DFT results

Compound, Space group, Method, Volume [Å³ per atom]
AgInSeS, Pm, MS0, 26.7